{"formula": "amorphous SiO2 with a surface F coverage of 4.1 nm⁻²", "case": "etch step (*O)SiF3 + NF3(g) → *ONF2 + SiF4(g) (NF3 breaking the last Si-O back bond; once the site has reacted with 1 HF), at the Si that starts bonded to F at 1.56, F at 1.57, F at 1.57 and O at 1.61 Å, whose 1.61 Å bond breaks, 1.45 nm² cell", "xc": "transition-state theory on rev-vdW-DF2//r2SCAN+rVV10", "remark": "r2SCAN+rVV10 missed its lab check on barriers; a lower path may exist; one patch of a glass that a learned potential made; one site of one small amorphous model; the surface is metastable, as it has a lower form", "log10 of the rate of crossing the barrier in s⁻¹ (from the gas at 1 Torr, per free site, 25 °C)": -27.4, "log10 of the rate of crossing the barrier in s⁻¹ (from the gas at 1 Torr, per free site, 250 °C)": -15.0, "log10 of the rate of crossing the barrier in s⁻¹ (from the gas at 1 Torr, per free site, 600 °C)": -8.2, "log10 of the rate constant of crossing the barrier in s⁻¹ (from the adsorbed state, 25 °C)": -18.8}